| Formula | Symmetry | Case | expt. | Theory | Surface energy per unit area [J/m2] |
|---|---|---|---|---|---|
| K | Im-3m | (110) surface, 14.8 Å film | K (bcc, Im-3m): mean surface energy 0.149 J/m² | vdW-DF2 | 0.2 |
| Te₂GeO₆(010) surface | P2₁/c, monoclinic | 10.3 Å thick film | - | GGA-PBEsol | 0.8 |